DFT results

In0.0625Al0.875Ga0.0625N/Al0.3125Ga0.6875N heterojunction grown on AlN(0001)
functional: HSE06 + SOC
CBO (second layer relative to the first layer): -0.506 eV
computed band gap of the first layer: 4.84 eV
computed band gap of the second layer: 3.97 eV

AlAs0.6875P0.3125/In0.375Ga0.625P heterojunction grown on In0.3125Al0.6875P(001)
functional: HSE06 + SOC
CBO (second layer relative to the first layer): 0.278 eV
VBO (first layer relative to the second layer): -0.219 eV
computed band gap of the first layer: 2.01 eV
computed band gap of the second layer: 2.06 eV

In0.4375Al0.5625As0.4375Sb0.5625/GaSb heterojunction grown on GaSb(001)
functional: HSE06 + SOC
CBO (second layer relative to the first layer): -0.0357 eV
VBO (first layer relative to the second layer): -0.483 eV
computed band gap of the first layer: 1.11 eV
computed band gap of the second layer: 0.589 eV

Al0.875Ga0.125As/In0.0625Ga0.9375As heterojunction grown on In0.1875Al0.8125P(001)
functional: HSE06 + SOC
CBO (second layer relative to the first layer): 0.0387 eV
VBO (first layer relative to the second layer): -0.556 eV
computed band gap of the first layer: 1.79 eV
computed band gap of the second layer: 1.27 eV

AlAs/GaAs heterojunction grown on Al0.9375Ga0.0625As(001)
functional: HSE06 + SOC
CBO (second layer relative to the first layer): -0.118 eV
VBO (first layer relative to the second layer): -0.603 eV
computed band gap of the first layer: 1.99 eV
computed band gap of the second layer: 1.27 eV
lab value: the interface of GaAs with AlAs: conduction band offset 0.29 eV (AlAs's edge is the higher, 300 K), valence band offset 0.5 eV (in size, film, approximate value, MBE grown)

InAs0.3125P0.6875/In0.625Al0.25Ga0.125As0.875P0.125 heterojunction grown on InP(001)
functional: HSE06 + SOC
CBO (second layer relative to the first layer): 0.0988 eV
VBO (first layer relative to the second layer): -0.0607 eV
computed band gap of the first layer: 1.02 eV
computed band gap of the second layer: 1.06 eV

Si0.25Ge0.75/Ge on Ge(001)
functional: HSE06 + SOC
CBO (second layer relative to the first layer): 0.0787 eV
VBO (first layer relative to the second layer): -0.151 eV
computed band gap of the first layer: 0.788 eV
computed band gap of the second layer: 0.716 eV

ZnS0.0625Te0.9375/In0.125Al0.875P0.1875Sb0.8125 heterojunction grown on GaAs0.125Sb0.875(110)
functional: HSE06 + SOC
remark: this method failed a lab check: barrier for electrons
CBO (second layer relative to the first layer): -0.159 eV

Al0.5Ga0.5P/AlP heterojunction grown on AlP(001)
functional: HSE06 + SOC
CBO (second layer relative to the first layer): -0.278 eV
VBO (first layer relative to the second layer): 0.318 eV
computed band gap of the first layer: 2.21 eV
computed band gap of the second layer: 2.25 eV

Si0.6875Ge0.3125/Si0.40625Ge0.59375 heterojunction grown on Si0.75Ge0.25(001)
functional: HSE06 + SOC
CBO (second layer relative to the first layer): 0.115 eV
VBO (first layer relative to the second layer): -0.290 eV
computed band gap of the first layer: 1.01 eV
computed band gap of the second layer: 0.834 eV

Y0.5Bi0.5ScO3/KNb0.5Sb0.5O3 heterojunction grown on K0.5Ag0.5NbO3(001)
functional: a dielectric-dependent hybrid + SOC
remark: this method failed a lab check: barrier for electrons
CBO (second layer relative to the first layer): -0.773 eV

Ge0.875Sn0.125/Si0.625Ge0.375 heterojunction grown on Ge(001)
functional: HSE06 + SOC
CBO (second layer relative to the first layer): -0.379 eV
VBO (first layer relative to the second layer): 0.598 eV
computed band gap of the second layer: 0.602 eV

GaSb/Hg0.5Cd0.5Se on GaSb(110)
functional: HSE06 + SOC
remark: this method failed a lab check: barrier for electrons
CBO (second layer relative to the first layer): -1.08 eV

Si0.3125Ge0.6875/Ge heterojunction grown on Ge(001)
functional: HSE06 + SOC
CBO (second layer relative to the first layer): 0.151 eV
VBO (first layer relative to the second layer): -0.189 eV
computed band gap of the first layer: 0.753 eV
computed band gap of the second layer: 0.716 eV

β-Al0.75Ga1.25O3/β-AlGaO3 heterojunction grown on β-Al0.75Ga1.25O3(001)
functional: a dielectric-dependent hybrid + SOC
CBO (second layer relative to the first layer): 0.277 eV
computed band gap of the first layer: 5.94 eV
computed band gap of the second layer: 6.28 eV

Si0.40625Ge0.5Sn0.09375/Si0.5Ge0.5 heterojunction grown on Si0.5Ge0.5(001)
functional: HSE06 + SOC
CBO (second layer relative to the first layer): -0.0256 eV
VBO (first layer relative to the second layer): 0.353 eV
computed band gap of the first layer: 0.641 eV
computed band gap of the second layer: 0.968 eV